PBEsol ΔSCF on r2SCAN+rVV10 geometries gives a surface Hf atom (bonded to 5 F, and to F of the adsorbate; 0.1 Å above the adsorbate-free surface's top heavy atom) beside reacted F2 (split into 2 × F (on Hf)) on fluorinated monoclinic HfO₂(1̄11) surface (18.3 F/nm²) (areal coverage of 0.76 per square nanometer) (remark: its lab check passed, but had no case like this; the surface is metastable, as it has a lower form; other products may be lower; less sure for a transition metal in a compound) a Hf 4f7/2 core-level shift with respect to the substrate line of 2.03 eV.